DFT results

| Compound | Symmetry | System | Method | Remark | Result |
|---|---|---|---|---|---|
| BaYSe2F | P4/mmm | (001) biaxial strain, ε = -1% | r2SCAN meta-GGA | - | wavenumber of the lowest-lying optical phonon at the Brillouin zone centre (negative if imaginary) 47.03 cm⁻¹; one-third of the trace of the high-frequency dielectric tensor 5.061; direction-averaged n(0) 2.250; optical anisotropy Δn (ne − no) -0.319 |
| HgGaAsS | R3m | - | r2SCAN meta-GGA | - | volumetric mass density 6.485 g/cm^3; ⟨dNN⟩ 2.401 Å; lattice parameter a 4.058 Å; unit-cell parameter c 20.32 Å; mean distance d_avg of the 4 nearest atoms from the Hg site 2.601 Å |
| B2 ZrCo | Pm-3m | - | PBEsol+DMFT | not the ground state | largest persistent d-electron local moment in the paramagnet 0.562 μB; largest equal-time local magnetic moment of any d shell 1.524 μB; ratio of the quasiparticle effective mass to the band mass 1.816 |
| Cd3Zn2Se2Te3 | Imm2 | -1% biaxial strain in the (010) plane | Stillinger-Weber (force field) | - | volume per atom 28.8 Å^3/atom |
| InGa2AlSb4 | I-4 | - | PET-MAD-S 1.6 (machine-learned potential) | - | formation energy per atom -0.23 eV/atom |
| CuMnSb | P4/nmm | - | MACE-MPA-0 (machine-learned potential) | doubtful: the cell is unstable against strain in DFT | second-order elastic constant C11 17.66 GPa; second-order elastic constant C12 69.36 GPa; second-order elastic constant C13 57.87 GPa; second-order elastic constant C33 138.6 GPa; second-order elastic constant C44 35.73 GPa |
| TiRu3 | P63/mmc | - | GGA-PBEsol | - | second-order elastic constant C33 460.1 GPa; second-order elastic constant C44 99.86 GPa; Poisson's ratio (Voigt–Reuss–Hill average) 0.342; vL (polycrystal) 6.179 km s⁻¹; isotropic aggregate VS 3.030 km s⁻¹; Debye temperature from elastic constants 422.7 K |
| NbSi5C6 | P3m1 | - | r2SCAN+D3(BJ)-ATM | - | theoretical energy band gap 0.00 eV |